Simulation summary

compound & symmetry & functional & remark & result \\
\hline
P63/mmc MoS2(0001) on F-43m AlAs(110) & - & r2SCAN+rVV10 & - & work of separation 0.250 J/m²; shortest distance across 3.45 Å; interface dipole 0.141 eV \\
orthorhombic AlInN$_{2}$(110) [wurtzite (10-10)] on top of rhombohedral RbDyS$_{2}$(11-20) & - & r2SCAN+rVV10 & - & work of separation 1.30 J/m²; shortest distance across 2.30 Å; interface dipole 0.652 eV \\
ordered Sr$_{0.5}$Ca$_{0.5}$Al$_{2}$ & Imm2, no. 44 & r2SCAN meta-GGA & - & net magnetic moment 0.0 μB/atom \\
orthorhombic Au$_{2}$O$_{3}$(110)/tetragonal BaSrTi$_{2}$O$_{6}$(110) [perovskite (100)] heterointerface & - & r2SCAN+rVV10 with HSE06 band edges & - & valence offset (film less substrate) 0.988 eV; conduction offset (film less substrate) 0.183 eV \\
monoclinic NbSb$_{2}$(001) on top of cubic SrMg(111), coincidence cell 3 & - & r2SCAN+rVV10 & - & work of separation 2.48 J/m²; shortest distance across 2.86 Å; contact potential 2.26 eV \\
tetragonal Ba$_{2}$OTe(001)/cubic Rb$_{2}$SnCl$_{6}$(100) heterointerface & - & r2SCAN+rVV10 with HSE06 band edges & - & valence offset (film less substrate) 2.51 eV; conduction offset (film less substrate) 1.15 eV \\
cubic Ag$_{3}$PO$_{4}$(100)/tetragonal AgLaOS(001) heterointerface & - & r2SCAN+rVV10 with HSE06 band edges & - & valence offset (film less substrate) -0.740 eV; conduction offset (film less substrate) -1.36 eV \\
BL TiOBr & - & r2SCAN+rVV10 & this method failed a lab check: normal stiffness & normal stiffness 42.3 GPa/nm \\